DFT results

With r2SCAN+rVV10, we obtain for the reaction O-WCl5* + NH3 → O-WCl4(NH2)* + HCl (co-reactant's ligand exchange; following O-H* + WCl6 → O-WCl5* + HCl; the grafted W is bonded to one O of the surface) on α-cristobalite SiO2(101) surface with 4.9 single silanol groups/nm² (cell area 1.63 nm²) (remark: this method missed its lab check on barriers) an activation energy Ea measured from the adsorbed state of 1.10 eV, an energy of the transition state with respect to the infinitely separated reactants of 0.40 eV and an Ea,rev (from adsorbed products) of 0.77 eV.
With ωB97M-V//r2SCAN+rVV10, we obtain for the reaction Ge-H* + InMe3 → Ge-InMe2* + CH4 (ligand exchange on a hydrogen-ended surface) on Ge(111) terminated by one H atom per outermost Ge atom (1.25 nm² supercell) (remark: not checked against measurements) an Ea from the adsorbed state of 1.20 eV, a TS energy vs. separated reactants of 0.76 eV, an activation energy of the reverse reaction starting from the adsorbed products of 2.35 eV and an overall reaction barrier, maximum energy rise from any state to a subsequent state, including product desorption of 1.20 eV.
With HSE06-D3(BJ)//r2SCAN+rVV10 with a ωB97M-V cluster correction, we obtain for the etch step (*GeCl)(*Si)2SiCl + HCl(g) → (*GeCl)(*Si)SiCl2 + *SiH (HCl breaking the Si-Si back bond) on Si0.5Ge0.5(100)-(2×1), with one Cl on each dimer atom (at the Si that starts bonded to Cl at 2.05, Si at 2.34, Si at 2.36 and Ge at 2.47 Å, whose 2.36 Å bond breaks, 1.22 nm² cell) (remark: r2SCAN+rVV10 missed its lab check on barriers; one random arrangement of the alloy) an Ea (from the adsorbed state) of 1.82 eV, an ETS (relative to separated reactants) of 1.66 eV, an Ea (reverse) of 1.77 eV and a ΔE‡_overall (maximum of Ej − Ei with state j after state i) of 1.82 eV.
Calculations on the reaction Si-H* + B(OEt)3 → Si-B(OEt)2* + EtOH (ligand exchange on a hydrogen-ended surface) on H-terminated Si(100)-(2×1) with one H per dimer atom (cell area 1.18 nm²) with r2SCAN+rVV10 (remark: not checked against measurements) yield an activation energy Ea measured from the adsorbed state of 1.93 eV, an energy of the transition state with respect to the infinitely separated reactants of 1.41 eV, an Ea,rev (from adsorbed products) of 0.67 eV and an effective barrier with desorption included (largest climb from any state to a later one along the reaction path) of 1.93 eV.
With RPBE//r2SCAN+rVV10, we obtain for the etch step H(g) → H (on the site's neighbour N), with the surface's Si-N parted (the first reaction of H• near the Si-N back bond of (*N)2SiF2; once the site has reacted with 1 HF) on amorphous Si3N4 with surface concentrations [F] = 4.3 nm⁻² and [NH] = 4.3 nm⁻² (near the site: one N that starts bonded to Si at 1.72, Si at 1.74 and Si at 1.77 Å, 1.16 nm² cell) (remark: r2SCAN+rVV10 missed its lab check on barriers; another bond may react more easily; its edge-sharing tetrahedra may be unusually reactive; one patch of a glass that a learned potential made; one site of one small amorphous model; semilocal DFT tends to lower or remove radicals' barriers; the surface is metastable, as it has a lower form) an Ea (from the adsorbed state) of 0.41 eV, an ETS (relative to separated reactants) of 0.50 eV, an Ea (reverse) of 0.75 eV and a ΔE‡_overall (maximum of Ej − Ei with state j after state i) of 0.50 eV.
Calculations on the ligand transfer F* + CH3COCl → Cl* + CH3COF, which hands Cl to a top Al atom (originally bonded to 3 O and 3 F) on α-Al2O3(0001) slab with a fluorinated surface holding 15.3 F per nm² (1.37 nm² supercell) with rev-vdW-DF2//r2SCAN+rVV10 (remark: r2SCAN+rVV10 missed its lab check on barriers; a higher saddle may lie on the way; a surface atom is also pulled from its site; the products lie above the transition state; the saddle covers only part of the step) yield an Ea from the adsorbed state of 1.62 eV and an ETS relative to the separated reactants of 1.37 eV.
With r2SCAN+rVV10, we obtain for the reaction SiH3(NiPr2) → SiH3* + NiPr2* (dissociative adsorption) on bare GaAs(110) (1.35 nm² cell) (remark: this method missed its lab check on barriers; a higher saddle may lie on the way) an Ea from the adsorbed state of 1.36 eV, a TS energy vs. separated reactants of 0.54 eV, an energy barrier of the reverse step of 0.93 eV and an overall barrier height, largest energy difference between any state and a later, higher one of 1.36 eV.